Computed values

Calculations on trigonal Al<sub>3</sub>C<sub>4</sub>Li<sub>3</sub>N<sub>8</sub>O<sub>2</sub> in P-3m1 with r2SCAN yield a magnetization M of 0.00 Bohr magnetons per atom.
With r2SCAN, we obtain for CuGaO3 in R-3 a magnetization M of 0.00 Bohr magnetons per atom.
Calculations on MnHfS2 in P63/mmc with r2SCAN yield a magnetization M of 0.00 Bohr magnetons per atom.
With PBEsol, we obtain for trigonal C<sub>4</sub>Li<sub>3</sub>Nb<sub>2</sub>Sc<sub>3</sub> in P-3m1 a magnetization M of 0.00 Bohr magnetons per atom.
With PBE, we obtain for orthorhombic B<sub>4</sub>MoSiV<sub>3</sub> in Pmmn a magnetization M of 0.00 Bohr magnetons per atom.
Calculations on cubic AlNNi<sub>3</sub>O<sub>3</sub> in Pm-3m with r2SCAN yield a magnetization M of 0.00 Bohr magnetons per atom.
Calculations on cubic AuRbTe in P2<sub>1</sub>3 with r²SCAN+rVV10 yield a magnetization M of 0.00 Bohr magnetons per atom.
With PBE, we obtain for tetragonal BeCl<sub>4</sub>LiNa in I-4 a magnetization M of 0.00 Bohr magnetons per atom.